At the hybrid DFT (HSE06) level, YbFCl (P4/nmm) (external pressure of 6 GPa) (remark: doubtful: two programs disagree under PBEsol) shows a change in volume of -7.906 %. At the SevenNet-0+D3(BJ) (machine-learned potential) level, AgAlSe2O8 (C2/m) (external pressure of 4 GPa) shows a volume of 12.0 Å³/atom. According to SevenNet-l3i5 (machine-learned potential), Pd2NiGe4 (R-3m) has a volume of 16.6 Å³/atom. At the PET-MAD-S 1.6+D3(BJ) (machine-learned potential) level, CaBi2S4 (R-3m) shows a lowest optical phonon at the zone centre (negative if imaginary) of 32.96 cm⁻¹.